Computed values

Compound & Symmetry & Case & Method & Remark & Result \\
\hline
H₂* on Si-terminated TaSi₂(101̄2) precovered with 11.8 Si*/nm² & - & in-plane cell area 1.53 nm² & rev-vdW-DF2 & - & net Bader charge on the adsorbate -0.02 e; work function change on adsorption 0.00 eV; highest harmonic wavenumber of the adsorbate 4242 cm-1 \\
amorphous indium gallium zinc oxide with an atomic ratio of In:Ga:Zn = 2:1:3 & - & O atom (neighbours Ga at 1.89 Å (which has 5 O), Zn at 2.07 Å (4 O), In at 2.13 Å (5 O); 2.5 Å from the defect) at interstitial H (charge -1; as H on metal; nearest metals In at 1.8 Å, Ga at 1.9 Å, Zn at 2.5 Å, Zn at 3.2 Å and In at 3.3 Å) & LAK on r2SCAN geometries & such values missed their lab check; a learned potential made the glass; usually not the lowest form at this charge; includes a lasting rearrangement of the glass & quadrupole coupling C_Q of ¹⁷O 4.84 MHz; field-gradient asymmetry η 0.64 \\
B-site Zr substitutional in a freestanding hexagonal BN sheet & - & - & DFT-HSE06 & such values missed their lab check & transition level above valence band (+1/0) 2.07 eV; transition level relative to the vacuum level (+1/0) -4.50 eV \\
α-cristobalite SiO2(101) with 4.9 single silanols per nm² & - & reaction O-H* + O-SiH3* → (O)2SiH2* + H2 (later ligand exchange; following O-H* + SiH3(NiPr2) → O-SiH3* + HNiPr2; the grafted Si is bonded to one O of the surface), 1.63 nm² cell & transition-state theory on HSE06-D3(BJ)//r2SCAN+rVV10 with a CCSD(T) cluster correction & r2SCAN+rVV10 missed its lab check on barriers & log10 of the rate constant of crossing the barrier in s⁻¹ (100 °C) -13.0; log10 of the rate constant of crossing the barrier in s⁻¹ (200 °C) -7.9; log10 of the rate constant of crossing the barrier in s⁻¹ (300 °C) -4.6; log10 of the rate constant of crossing the barrier in s⁻¹ (400 °C) -2.2 \\
SiCl₄(ads) → SiCl₃(ads) + Cl(ads) on iPr-amd-precovered (1.3 nm⁻²) Co/Si-terminated CoSi(100) & - & 1.56 nm² cell, iPr-amd: N,N'-diisopropylacetamidinate & rev-vdW-DF2 & DFT didn't follow the whole path & Si-Cl distance in the transition state (breaking bond) 2.13 Å; magnitude of the transition state's imaginary frequency (rigid slab) 99 cm-1; net Bader charge on the adsorbate in the transition state -0.34 e; zero-point correction to the forward barrier -0.02 eV \\
amorphous In-Ga-Zn oxide (In:Ga:Zn = 2:3:1) & - & O atom (bonded to 3 In and 1 Zn; 2.95 Å from the defect) at an O vacancy holding one H (charge +1; as H on metal; the missing O was bonded to 1 In and 2 Ga; nearest metals Ga at 1.6 Å, In at 2.5 Å, Ga at 2.8 Å, Ga at 2.8 Å and In at 3.2 Å) & DFT-r2SCAN & not checked against measurements; a learned potential made the glass; includes a lasting rearrangement of the glass; without the cell's charged background, about 0.2 eV higher per unit of positive charge; with the core hole its sign may differ & initial-state O 1s binding-energy shift (relative to its element's mean in the defect-free film) -0.08 eV; initial-state O 1s binding-energy shift (relative to the same atom without the defect) 0.07 eV \\
GB diffusion of C in the Σ5 (310)[001] symmetric tilt GB of fcc Au & - & - & DFT-r2SCAN & this method missed its lab check & energy of the substitutional C above the most stable state of C there 0.19 eV; energy of the interstitial C above the most stable state of C there 0.00 eV \\
reaction Ir(C2H4)2(acac)* → Ir(C2H4)(acac)* + C2H4* on Ir(111) precovered with 2.5 acac per nm² & - & 1.61 nm² cell, acac: acetylacetonate & harmonic transition-state theory on RPBE//rev-vdW-DF2 & the barrier may be far too high, as the path may not begin at the reactant's lowest pose; may be too fast, as any rise to the separated fragments isn't counted & log10 of the reaction probability per collision from the gas (300 °C, if the layer doesn't block it) -52.1 \\
cubic HfN (hafnium mononitride) & #225 & osmium diffusion by exchange with a vacancy, on the Hf sublattice, in a pair with one Hf vacancy & optB86b-vdW on r2SCAN geometries & the same calculation in r2SCAN missed its lab check & activation energy of diffusion at a fixed vacancy concentration 2.60 eV \\
H-covered Ge(110) with one adatom bound to each topmost Ge & - & etch step (*Ge)(*GeH)Ge(OH)2 + H2O(g) + NH3(g) → (*Ge)Ge(OH)3 + *GeH2 + NH3(g) (H2O breaking the Ge-Ge chain bond, with NH3 as the proton's relay; once the site has reacted with 1 H2O), simulation cell of 1.36 nm² & transition-state theory on rev-vdW-DF2//r2SCAN+rVV10 & r2SCAN+rVV10 missed its lab check on barriers & log10 of the rate constant of crossing the barrier in s⁻¹ (from the adsorbed state, 25 °C) -12.2; log10 of the rate constant of crossing the barrier in s⁻¹ (from the adsorbed state, 250 °C) -1.8; log10 of the rate constant of crossing the barrier in s⁻¹ (from the adsorbed state, 600 °C) 3.8 \\
the reaction Ni(tmeda)Cl2(g) + 2/7 O2(g) → Ni(s) + 6/7 tmeda(g) + 2/7 HCN(g) + 4/7 CO(g) + 2 HCl(g) & - & tmeda: tetramethylethylenediamine & CCSD(T) with measured sublimation enthalpies & - & reaction enthalpy at 298 K 1.23 eV \\
Sn_Ti-doped cubic SrTiO₃ (Pm-3m) at 6.25% Ti-site occupancy (1.0×10^21 cm^-3) & - & regularly spaced neutral dopants, constrained to the pristine r2SCAN cell, no SO coupling & DFT-r2SCAN & not checked against measurements & calculated band gap of the undoped host 2.279 eV \\